compound; space group; case; method; remark; result
CaRuO4; I41/a; +0.5% biaxial strain in the (001) plane; optB88-vdW; doubtful: the gap is so narrow that the bands may be crossed or inverted; theoretical direct band gap 0.279 eV
ordered MgSe0.5Te0.5; P4/mmm, No. 123; -; PBEsol; -; formation energy -1.0 eV per atom
H2HgNCl; Pmma; -0.5% uniaxial strain along [010]; HSE06+D3; without LO-TO splitting; top zone-centre optical mode 3403 cm⁻¹
NiAgTe; F-43m; -; LDA; -; "DOS near EF (about ±0.2 eV) 0.517 states/eV per atom; ⟨vF⟩ 5.984 10⁵ m/s; ħω_p (directional average) 5.362 eV; directionally averaged resistivity–mean free path product 10.88 10⁻¹⁶ Ω m²"